crystal, case, functional, length of the shortest cobalt–carbon bond [Å], d_max(Co–C) [Å], bond length between adsorbate Co and surface Hf [Å], Δz above the uppermost heavy atom of the adsorbate-free surface [Å]
clean (-111)-oriented monoclinic HfO2 surface, "Co atom (bonded to 7 C, and to Hf of the surface) of intact adsorbed CoCp(CO)2, 0.76 nm⁻² coverage", r2SCAN+rVV10, 1.65, 2.11, 3.35, 1.9